| crystal | symmetry | case | method | calculated largest energy gap near the Fermi level [eV] | calculated gap between the highest occupied and lowest unoccupied levels [eV] |
|---|---|---|---|---|---|
| BaMg2As2 | I4/mmm | - | HSE06 | 1.161 | 1.161 |
| Y6NiI10 | P-1 | Te substituting for I (site 2 of 5), 10% Te | r2SCAN+rVV10 | 1.062 | 0.401 |